{"compound": "Co2Fe", "space_group": "I4/mmm, No. 139", "method": "r2SCAN meta-GGA", "cell volume per atom [Å³/atom]": 11}
{"compound": "MgTiP2O8", "space_group": "C2/m, No. 12", "method": "r2SCAN meta-GGA", "cell volume per atom [Å³/atom]": 11}
{"compound": "Hf3Rh2Pd5Ag10", "space_group": "P4/mmm", "method": "r2SCAN meta-GGA", "cell volume per atom [Å³/atom]": 16}
{"compound": "MgZr4C4O", "space_group": "I4/m", "method": "r2SCAN meta-GGA", "cell volume per atom [Å³/atom]": 13}
{"compound": "Nb2Ge", "space_group": "Pnma, No. 62", "method": "r2SCAN meta-GGA", "cell volume per atom [Å³/atom]": 17}
{"compound": "CdBe4Te5", "space_group": "P-4m2", "method": "r2SCAN+rVV10", "cell volume per atom [Å³/atom]": 25}
{"compound": "Cu2YO4", "space_group": "C2/c, No. 15", "method": "r2SCAN+U", "cell volume per atom [Å³/atom]": 11}
{"compound": "Pt3CuO4", "space_group": "Cmmm, No. 65", "method": "r2SCAN+rVV10", "cell volume per atom [Å³/atom]": 12}